Simulation summary

Formula  Symmetry  System  Functional  Remark  Result
GaSBr  Pmn2₁, orthorhombic  2D sheet, N = 3 layers  HSE06+D3  -  conduction band minimum below the vacuum level 4.00 eV
MnSi₂  I4/mmm, tetragonal  (001) surface plane, 11.0 Å slab  BLYP+SOC  doubtful: it includes the strain energy of another functional's geometry  E_surf 0.87 J/m^2
GaAlNAs  P2221  (110) surface, 7.1 Å film  TM  -  theoretical E_g (direct) 1.060 eV
B2PAs  Cm  neutral As vacancy, under +1.2% of biaxial strain in the (10-10) plane ({211} on the underlying cubic axes), 36-atom cell, from the pure elements  PBEsol  -  defect formation enthalpy ΔH_f 5.30 eV
wolframite-type NbInO₄  -  Re substituting for Nb, 1 in every 4 substituted  r²SCAN+D3(BJ)-ATM  -  energy of substitution 5.13 eV
ordered W₀.₂Mo₀.₈N  P6̄m2, hexagonal  C substituting for N (site 3 of 3), 1 in every 20 substituted  PBEsol  -  density of states within about 0.4 eV of the Fermi energy 0.531 states/eV per atom
Ga₂CuAu₄  Pbam, orthorhombic  (010) surface plane, 12.0 Å slab  r²SCAN  -  density of states within about 0.2 eV of the Fermi energy 0.357 states/eV per atom
SrAsH  P2₁/m, monoclinic  (110) surface plane, 9.5 Å slab  r²SCAN  -  theoretical E_g (direct) 1.253 eV
Pb₁₀TeSSe₈  P1̄, triclinic  -  r²SCAN  doubtful  direction-averaged hole mass m_h (harmonic mean) 0.139 m₀
GaS  R3̄m, rhombohedral  Cr substituting for S, doped with 12.5% chromium  optPBE-vdW  -  M_tot per cell 4 Bohr magnetons; maximum local spin moment 3.627 Bohr magnetons
AlLa₂Si  P2₁/m, monoclinic  (100) surface plane, 11.7 Å slab  r²SCAN  -  E_surf 1.13 J/m^2
L12 Pd₃V  -  -  OFR2  -  density of states within about 0.2 eV of the Fermi energy 0.985 states/eV per atom; mean Fermi velocity ⟨v_F⟩ 2.411 10⁵ m/s; spin polarization around the Fermi energy 79.29 %; maximum local spin moment 1.460 Bohr magnetons
SnHgTl₂Te₄  I4̄2m, tetragonal  (100) surface plane, 8.4 Å slab  HISS+SOC  -  valence band maximum below the vacuum level 5.79 eV
Ga₂AlIn₂P₄As  Cm, monoclinic  -  r²SCAN  -  formation energy per atom -0.48 eV atom⁻¹
Mo₃NbSe₆Te₂  P3m1, trigonal  P substituting for Te (site 1 of 2), 1 in every 8 substituted  rVV10  -  energy of substitution 0.30 eV
In4Al3P2As5  Cm  Sn substituting for As (site 1 of 5), 1 in 15  HSE06  -  energy of substitution 2.38 eV